DFT results

Compound & Symmetry & Functional & Remark & Alloy formation enthalpy from the P4/nmm parent compounds AgBiOS and AgSbOS [meV atom⁻¹] \\
\hline
Ag2BiSbO2S2 & Imma & rev-vdW-DF2 & doubtful: the cell and its end members may not have kept one structure & -10.68 \\